crystal; space group; functional; result; experiment
beta-NaFeO2-type ZnGeN2; -; r2SCAN; "crystallographic density Dx 6.07 g/cm3; crystal binding energy relative to isolated atoms 4.07 eV atom⁻¹"; -
InNb6Te8; R-3; r2SCAN; "crystallographic density Dx 6.88 g/cm3; ΔE vs. competing phases 94 meV atom⁻¹; crystal binding energy relative to isolated atoms 4.37 eV atom⁻¹; N(EF) 0.45 per eV per atom"; -
Mg3ZrZn4; P4/mmm; r2SCAN; "crystallographic density Dx 5.09 g/cm3; ΔE vs. competing phases 46 meV atom⁻¹; crystal binding energy relative to isolated atoms 2.26 eV atom⁻¹; N(EF) 0.31 per eV per atom"; -
Er2Cu3In5; Cmc21; r2SCAN; "crystallographic density Dx 9.01 g/cm3; ΔE vs. competing phases 40 meV atom⁻¹; N(EF) 0.33 per eV per atom"; -
AlIrO4; P21/c; r2SCAN; "crystallographic density Dx 8.02 g/cm3; ΔE vs. competing phases 12 meV atom⁻¹; crystal binding energy relative to isolated atoms 5.55 eV atom⁻¹; N(EF) 0.13 per eV per atom"; -
2H-WS2; P63/mmc; r²SCAN+rVV10; "crystallographic density Dx 7.48 g/cm3; ΔE vs. competing phases 6 meV atom⁻¹; crystal binding energy relative to isolated atoms 5.76 eV atom⁻¹"; density 7.4 g/cm³, cohesive energy 5.78 eV per atom
CrB-type SrGe; Cmcm; r²SCAN+rVV10; "crystallographic density Dx 4.69 g/cm3; ΔE vs. competing phases -48 meV atom⁻¹; crystal binding energy relative to isolated atoms 3.74 eV atom⁻¹; N(EF) 0.27 per eV per atom"; -
Pd4Ag3; C2/m; r2SCAN; "crystallographic density Dx 11.21 g/cm3; ΔE vs. competing phases 4 meV atom⁻¹; crystal binding energy relative to isolated atoms 3.63 eV atom⁻¹; N(EF) 0.67 per eV per atom"; -